Crystal	Symmetry	Case	Functional	Remark	Result
sapphire (Al2O3)	-	Ag at an interstitial site, charge 0, spin 1/2, about C3 symmetry, nucleus: O with 4 Al at 1.86 to 1.99 Å, 3.39 Å from the atom with the most spin, mean of 3 alike	PBEsol on HSE06 geometries	this charge is never the stable one	¹⁷O isotropic hyperfine coupling constant -12.5 MHz; anisotropic part b of the ¹⁷O hyperfine interaction (A∥ = a_iso + 2b) -0.54 MHz; ¹⁷O quadrupolar coupling constant C_Q 2.26 MHz; net unpaired spin inside the atomic Voronoi polyhedron 0.007 electrons
m-ZrO2	-	N–Cl complex (N_{O}–Cl_{O}), charge -1, spin 1/2, on the O site with 4 Zr at a mean 2.21 Å and the O site with 3 Zr at a mean 2.09 Å, about C1 symmetry, nucleus: O with 4 Zr at 2.15 to 2.28 Å, 3.75 Å from the atom with the most spin	HSE	-	¹⁷O isotropic hyperfine coupling constant -0.68 MHz; anisotropic part b of the ¹⁷O hyperfine interaction (A∥ = a_iso + 2b) -2.41 MHz; net unpaired spin inside the atomic Voronoi polyhedron 0.023 electrons; net p-electron spin within the atom's projector augmented-wave sphere 0.008 electrons
ferroelectric orthorhombic HfO2	-	O–Ti complex (O_{i}–Ti_{Hf}), charge +1, spin 1/2, about C1 symmetry, nucleus: O with 3 Hf at 2.05 to 2.13 Å and 1 Ti at 2.70 Å, 2.52 Å from the atom with the most spin	DD-PBE0 on HSE06 geometries	this charge is never the stable one; the electron may be partly the host's own	¹⁷O isotropic hyperfine coupling constant -7.65 MHz; anisotropic part b of the ¹⁷O hyperfine interaction (A∥ = a_iso + 2b) -4.42 MHz; ¹⁷O quadrupolar coupling constant C_Q -0.95 MHz; net unpaired spin inside the atomic Voronoi polyhedron 0.024 electrons
ZrHfO4	Pc, No. 7	Ga–F complex (Ga_{Hf}–F_{O}), polar orthorhombic phase, Hf and Zr in alternate (001) planes, charge -1, spin 1/2, on the O site with 2 Hf and 1 Zr at a mean 2.11 Å, about C1 symmetry, nucleus: O with 1 Ga at 1.97 Å, 1 Hf at 2.09 Å and 1 Zr at 2.10 Å, 1.97 Å from the atom with the most spin	HSE	this charge is never the stable one	¹⁷O isotropic hyperfine coupling constant -114 MHz; anisotropic part b of the ¹⁷O hyperfine interaction (A∥ = a_iso + 2b) -11.9 MHz; ¹⁷O quadrupolar coupling constant C_Q -2.70 MHz; quadrupolar asymmetry parameter η_Q 0.85; net unpaired spin inside the atomic Voronoi polyhedron 0.083 electrons; site-projected net spin of s character (PAW sphere) 0.013 electrons